{"compound": "CuLaZn", "space_group": "Pnma, orthorhombic", "method": "DFT (r2SCAN)", "electrons per atom (filled shells, Zn 3d)": 9.9, "band centre from the Fermi level (filled shells, Zn 3d) [eV]": -7.29}
{"compound": "C₄H₁₄F₅InN₂", "space_group": "Ibam, orthorhombic", "method": "r²SCAN+rVV10", "electrons per atom (filled shells, N 2p)": 4.1, "band centre from the valence band top (filled shells, N 2p) [eV]": -5.21, "electrons per atom (filled shells, H 1s)": 0.6, "band centre from the valence band top (filled shells, H 1s) [eV]": -4.05, "electrons per atom (filled shells, In 5s)": 0.4, "band centre from the valence band top (filled shells, In 5s) [eV]": -3.84}
{"compound": "BaRh2SnAs", "space_group": "I4mm", "method": "DFT (r2SCAN)", "electrons per atom (filled shells, Sn 5p)": 3.0, "band centre from the Fermi level (filled shells, Sn 5p) [eV]": -2.86, "electrons per atom (filled shells, As 4s)": 1.7, "band centre from the Fermi level (filled shells, As 4s) [eV]": -11.94, "electrons per atom (filled shells, As 4p)": 3.8, "band centre from the Fermi level (filled shells, As 4p) [eV]": -4.21}
{"compound": "EuScSi2O7", "space_group": "C2", "method": "DFT (r2SCAN)", "electrons per atom (filled shells, Si 3p)": 0.9, "band centre from the valence band top (filled shells, Si 3p) [eV]": -4.31, "electrons per atom (filled shells, O 2p)": 5.1, "band centre from the valence band top (filled shells, O 2p) [eV]": -2.65}
{"compound": "CoHfPt₂", "space_group": "I4/mmm, tetragonal", "method": "DFT (r2SCAN)", "electrons per atom (filled shells, Hf 5d)": 3.1, "band centre from the Fermi level (filled shells, Hf 5d) [eV]": -3.37, "electrons per atom (filled shells, Co 3d)": 7.7, "band centre from the Fermi level (filled shells, Co 3d) [eV]": -2.50, "electrons per atom (filled shells, Pt 5d)": 8.9, "band centre from the Fermi level (filled shells, Pt 5d) [eV]": -3.97}
{"compound": "Ca₃S₈SnSr₃", "space_group": "R-3m, rhombohedral", "method": "r²SCAN+rVV10", "electrons per atom (filled shells, Sn 5s)": 1.2, "band centre from the valence band top (filled shells, Sn 5s) [eV]": -7.05, "electrons per atom (filled shells, Sn 5p)": 2.0, "electrons per atom (filled shells, S 3p)": 5.3, "band centre from the valence band top (filled shells, S 3p) [eV]": -1.26}
{"compound": "BaF₁₂Pd₄", "space_group": "Im-3m, cubic", "method": "DFT (r2SCAN)", "electrons per atom (filled shells, Ba 5p)": 5.9, "band centre from the Fermi level (filled shells, Ba 5p) [eV]": -10.72, "electrons per atom (filled shells, Pd 4d)": 8.1, "band centre from the Fermi level (filled shells, Pd 4d) [eV]": -2.39, "electrons per atom (filled shells, F 2p)": 5.6, "band centre from the Fermi level (filled shells, F 2p) [eV]": -4.11}
{"compound": "Ga₂Pd₆Pt", "space_group": "Fmmm, orthorhombic", "method": "DFT (r2SCAN)", "electrons per atom (filled shells, Ga 4p)": 2.0, "band centre from the Fermi level (filled shells, Ga 4p) [eV]": -4.19}
{"compound": "Ca2La4Ti5O18", "space_group": "R-3m", "method": "DFT (r2SCAN)", "electrons per atom (filled shells, O 2p)": 4.9, "band centre from the valence band top (filled shells, O 2p) [eV]": -2.19}
{"compound": "CaPt₂Si₄", "space_group": "Pnma, orthorhombic", "method": "DFT (r2SCAN)", "electrons per atom (filled shells, Pt 5d)": 8.9, "band centre from the Fermi level (filled shells, Pt 5d) [eV]": -5.25, "electrons per atom (filled shells, Si 3p)": 2.9, "band centre from the Fermi level (filled shells, Si 3p) [eV]": -4.69}
{"compound": "Au₂COSc₆", "space_group": "Fm-3m, cubic", "method": "DFT (r2SCAN)", "electrons per atom (filled shells, O 2p)": 5.0, "band centre from the Fermi level (filled shells, O 2p) [eV]": -6.71}
{"compound": "La2Co3CuGe4", "space_group": "P-4m2", "method": "DFT (r2SCAN)", "electrons per atom (filled shells, Cu 3d)": 9.7, "band centre from the Fermi level (filled shells, Cu 3d) [eV]": -3.32, "electrons per atom (filled shells, Ge 4s)": 1.4, "band centre from the Fermi level (filled shells, Ge 4s) [eV]": -8.75, "electrons per atom (filled shells, Ge 4p)": 3.0, "band centre from the Fermi level (filled shells, Ge 4p) [eV]": -3.03}
{"compound": "NbS₆Ta₂", "space_group": "C2/m, monoclinic", "method": "r²SCAN+rVV10", "electrons per atom (filled shells, Ta 5d)": 3.7, "electrons per atom (filled shells, Nb 4d)": 4.1, "electrons per atom (filled shells, S 3p)": 4.4, "band centre from the Fermi level (filled shells, S 3p) [eV]": -3.74}
{"compound": "CdSnYb", "space_group": "P-62m, hexagonal", "method": "DFT (r2SCAN)", "electrons per atom (filled shells, Yb 5d)": 1.9, "band centre from the Fermi level (filled shells, Yb 5d) [eV]": -3.59, "electrons per atom (filled shells, Yb 4f)": 13.8, "band centre from the Fermi level (filled shells, Yb 4f) [eV]": -0.40, "electrons per atom (filled shells, Cd 4d)": 9.9, "band centre from the Fermi level (filled shells, Cd 4d) [eV]": -9.75}
{"compound": "CeSb₂Se₆Tl₃", "space_group": "C2/m, monoclinic", "method": "r²SCAN+rVV10", "electrons per atom (filled shells, Sb 5s)": 1.9, "band centre from the valence band top (filled shells, Sb 5s) [eV]": -8.83, "electrons per atom (filled shells, Sb 5p)": 2.4, "electrons per atom (filled shells, Se 4p)": 4.5, "band centre from the valence band top (filled shells, Se 4p) [eV]": -3.04}
{"compound": "La2IrPdSi4", "space_group": "Amm2", "method": "DFT (r2SCAN)", "electrons per atom (filled shells, La 5d)": 2.3, "band centre from the Fermi level (filled shells, La 5d) [eV]": -2.59, "electrons per atom (filled shells, La 4f)": 0.2, "band centre from the Fermi level (filled shells, La 4f) [eV]": -1.92, "electrons per atom (filled shells, Ir 5d)": 8.1, "band centre from the Fermi level (filled shells, Ir 5d) [eV]": -3.31}